Calculated properties

Crystal; Symmetry; System; Method; Result
NiCoLaP2; I-4m2, tetragonal; -; GGA-PBEsol; volume 15.5 Å³/atom
SnSiGe2; P-4m2, tetragonal; B incorporated on the Si sublattice (BSi) (site 2 of 2), 1 out of 6; r²SCAN; substitution energy 1.18 eV